Calculated properties

## hafnon (HfSiO₄)
DD-r²SCANH with spin-orbit coupling results
offset of the lowest direct gap above the band gap computed with DD-r²SCANH: 0.40 eV

## Ge-doped Al₄₀Ga₆B₂N₄₈ under −1.5% strain
r²SCAN (Freysoldt) results
(+/−) transition level depth: 0.198 eV
effective electron correlation energy U: -0.0836 eV